DFT results

CsNiI3 (10-10) (space group P6_3/mmc, No. 194) (Cs-terminated, with I beneath, from the bulk band edges) was studied in r2SCAN+U+rVV10, where its electron affinity equals 3.35 eV.